DFT results

VCrGaC in P3m1 (P3m1 ordering, 17% unlike pairs) was studied in r2SCAN, where its formation energy from the elements equals -0.31 eV/atom. Mn2Fe3Zn3 in Pmmm was studied in MACE-MPA-0 (machine-learned potential), where its formation energy from the elements equals 0.05 eV/atom. PtCuAl3 in I4mm was studied in PET-OMat-S (machine-learned potential), where its formation energy from the elements equals -0.45 eV/atom. Within r2SCAN, HfZnGa in P63/mmc is found to have a formation energy from the elements of -0.44 eV/atom. Ni5Co2Sn in I4/mmm was studied in optB88-vdW (remark: doubtful: it includes the strain energy of another functional's geometry), where its formation energy from the elements equals -0.04 eV/atom. Within PBEsol, Nb2TaSiGe5 in C2 is found to have a formation energy from the elements of -0.44 eV/atom. Sb4Se2S3 in C2/c was studied in r2SCAN+D3(BJ), where its formation energy from the elements equals -0.20 eV/atom. Within LDA, Hf2RuPdP2 in P-4m2 is found to have a formation energy from the elements of -0.83 eV/atom. Hg2Zn5Se7 in I-4m2 was studied in HSE06, where its formation energy from the elements equals -0.70 eV/atom. Within PET-MAD-S 1.6 (machine-learned potential), Na2AgTlF6 in R3 is found to have a formation energy from the elements of -2.27 eV/atom. Pt2Sn3 in P63/mmc was studied in PBEsol, where its formation energy from the elements equals -0.54 eV/atom. Cu2GeP2 in I-42d was studied in PET-OMat-S (machine-learned potential), where its formation energy from the elements equals 0.00 eV/atom. La4PTe3 in Cmmm was studied in PET-OMat-S (machine-learned potential), where its formation energy from the elements equals -1.63 eV/atom. TiRh in P4/mmm was studied in BLYP, where its formation energy from the elements equals -0.76 eV/atom. In the lab, TiRh (phase not stated) shows a formation enthalpy of -143 kJ/mol, or -0.741 eV/atom (calorimetry at 1400 K, high-temperature mixing calorimetry). Sn8GeC7 in P-4 was studied in PBEsol, where its formation energy from the elements equals 0.83 eV/atom. Within r2SCAN, VWRh10 in Imm2 (remark: doubtful: it includes the strain energy of another functional's geometry) is found to have a formation energy from the elements of -0.21 eV/atom.